Simulation summary

| formula | space group | system | method | remark | result |
|---|---|---|---|---|---|
| HfSiO4 | I41/amd | Al on Si's site next to Ti on Hf's site, charge +2, spin 3/2, about C1 symmetry, nucleus: Ti with 7 O at 1.93 to 2.30 Å, part of the defect, 4.64 Å from the atom with the most spin | DFT-HSE06 | not checked against measurements; the sign means little, as η is near 1 | ⁴⁷Ti QCC -35.2 MHz; ηQ 0.93 |
| lithium and boron co-doped ZnO, hexagonal BN-like polymorph with planarity enforced, 4.17% and 4.17% of cation sites respectively | - | relaxed lattice parameters and positions (zero stress), one Zn44Li2B2O48 SQS, no configurational averaging | DFT-PBEsol | not checked against measurements | unit-cell edge length a 3.350 Å; c-axis length 4.585 Å |
| H-terminated Si(110) except at the reaction site | - | reaction CH3* + H* → CH4(g) (recombinative desorption) at two top atoms that face each other across a trough (Si-CH3 and Si-H), in-plane supercell area 1.25 nm² | rev-vdW-DF2//r2SCAN+rVV10 | not checked against measurements | reaction energy including product desorption 1.95 eV; reaction energy to the adsorbed products, before desorption 1.84 eV; desorption energy of the gaseous product 0.10 eV |
| an O vacancy near the interface of Al2SiO5 on GaN(0001) | - | 0.8 Å into the amorphous Al2SiO5 from interface 1, the Ga face, (0001), of GaN against Al2SiO5, total charge +2, reaction: H in the O vacancy + H on a nearby anion → the vacancy + H2 | DFT-HSE06 | one path at one site in one model; the reactants have a lower arrangement; not checked against measurements | forward activation energy 1.42 eV; energy change of the reaction (products minus reactants) 1.00 eV |
| amorphous Ta2O5 with a surface OH density of 4.7 nm⁻² | - | S atom (bonded to H and C, and to Ta of the surface) of intact adsorbed EtSH, surface coverage 0.79 nm⁻² | r2SCAN on r2SCAN+rVV10 geometries | one small patch, and a learned potential made the glass; the surface is metastable, as it has a lower form | Bader atomic charge q(S) in the electronic ground state -0.01 e; Bader charge on core-ionised S, counting the hole's positive charge -0.04 e; ΔN_Bader of the adsorbate (core-hole state minus ground state, overestimates charge transfer) 0.17 |
| monoclinic zirconia | - | Mg on the Zr site (MgZr), defect charge -2, C1 point symmetry | HSE06 at r2SCAN's lattice | - | mean Mg–O distance (defect Mg to 2 O neighbours) 2.064 Å |
| Ga7AlAs8 | F-43m | Pt on Al's site, an ordered alloy, in the growth that favours it most, with chemical potentials relative to the elements of -1.24 eV for Pt and -0.98 eV for Al | r2SCAN with HSE06 band edges | not checked against measurements | formation energy at the VBM for charge state 0 2.54 eV; formation energy at the VBM for charge state -1 3.33 eV; formation energy at the VBM for charge state -2 4.63 eV; formation energy ΔEf with the Fermi level at the center of the bandgap 2.54 eV |
| aluminum nitride | - | N–Ga defect pair (N(i)–Ga(Al)), charge +2, spin 1/2, about C1 symmetry, nucleus: Al with 4 N at 1.83 to 1.95 Å, 2.79 Å from the atom with the most spin | PBEsol on HSE06 geometries | - | ²⁷Al CQ 16.8 MHz; atomic spin population (Voronoi partitioning) 0.036 electrons |
| the gas-phase dissociative electron attachment e⁻ + PH(NEtMe)2 → P(NEtMe)2⁻ + H | - | - | r2SCAN-D4//ωB97X-D3(BJ) | not checked against measurements | thermochemical threshold at 0 K 2.58 eV |
| amorphous ternary oxide containing indium and gallium in a mole ratio of 1 to 5 | - | Ga atom (bonded to 5 O; 3.75 Å from the defect) at interstitial H (charge -1; as a hydroxyl; nearest metals Ga at 2.2 Å, Ga at 2.4 Å, In at 2.7 Å, In at 3.0 Å and Ga at 3.2 Å) | LAK on r2SCAN geometries | such values missed their lab check; a learned potential made the glass; metals trap two of the electrons, and in HSE06 such forms are almost never as stable as charge +1; includes a lasting rearrangement of the glass | ⁷¹Ga C_Q 17.6 MHz |
| amorphous ternary oxide containing indium and gallium in a mole ratio of 2 to 1 | - | O atom (neighbours Ga at 2.10 Å (which has 5 O), In at 2.13 Å (6 O), In at 2.15 Å (6 O), In at 2.22 Å (6 O)), defect-free, melt-quenched sample 5, broadened by 1 eV, energy scale aligned to the experimental peak of ZnO | r2SCAN with half a core hole | not checked against measurements; a learned potential made the glass | σ_peak (O K-edge absorption, 1st of 4 peaks) 1.31 Mb; O K-edge absorption cross section at the 2nd of 4 peaks 0.88 Mb; photoabsorption cross-section σ at the 3rd of 4 O K-edge peaks 0.97 Mb; O K-edge NEXAFS peak height (absolute cross section, 4th of 4 peaks) 0.39 Mb |
| O vacancy near the SiO2/Si(001) interface (model 3) | - | interface 1, depth 0.4 Å into a-SiO2, 2 silicon neighbors | DFT-r2SCAN | one site in one model; a metastable level in HSE06; the same calculation in HSE06 missed its lab check | thermodynamic transition level ε(+2/+1) relative to the Si valence band maximum 0.01 eV |